DFT results

According to RPBE//r2SCAN+rVV10, the reaction N-H* + V(NMe2)4 → N-V(NMe2)3* + HNMe2 (first ligand exchange) on β-Si3N4(0001) bearing 6.0 NH2 groups and 6.0 NH groups per nm² (in-plane supercell area 1.50 nm²) (remark: not checked against measurements) has an energy of adsorption before reaction, with negative values for bound states of 0.49 eV, an energy of reaction between isolated reactants and isolated products of 0.87 eV, a reaction energy for the lowest-energy site found, between separated reactants and separated products of 0.72 eV and a product-complex energy relative to the separated reactants (products adsorbed, not yet desorbed) of 2.87 eV. According to rev-vdW-DF2//r2SCAN+rVV10, the reaction O-H* + SnCl4 → O-SnCl3* + HCl (first ligand exchange) on hydroxylated α-Al2O3(0001) surface bearing 15.3 bridging OH per nm² (A_cell = 1.37 nm²) (remark: not checked against measurements) has an energy change on reactant adsorption (adsorbed minus separated) of -1.27 eV, an E(separated products) − E(separated reactants) of -0.46 eV, a net energy change from isolated reactants to isolated products at the most favorable site examined of -0.95 eV, a reaction energy ΔE from non-interacting reactants to adsorbed products, desorption not included of -0.89 eV and a desorption energy of the gaseous byproduct of 0.43 eV. According to RPBE//r2SCAN+rVV10, the reaction AlMe3 → AlMe2* + Me* (dissociative adsorption) on adsorbate-free InP(110) (in-plane supercell area 1.47 nm²) (remark: not checked against measurements) has an energy of adsorption before reaction, with negative values for bound states of -0.22 eV, a reaction energy relative to the separated reactants of -0.08 eV and an energy of reaction from isolated reactants to product, at the best site identified of -0.37 eV. According to rev-vdW-DF2//r2SCAN+rVV10, the etch step (*O)3SiF + CF4(g) → (*O)2SiF2 + *OCF3 (CF4 breaking the Si-O back bond) on amorphous SiO2 with 4.1 × 10¹⁴ F atoms/cm² (at the Si atom initially bonded to one F (1.56 Å) and three O (1.61, 1.62, 1.64 Å), 1.64 Å bond cleaved, 1.45 nm² surface cell) (remark: not checked against measurements; one patch of a glass that a learned potential made; one site of one small amorphous model; the surface is metastable, as it has a lower form) has an energy change on adsorption of the intact reactant (negative if bound) of -0.25 eV and a reaction energy from separated reactants to product of -1.33 eV.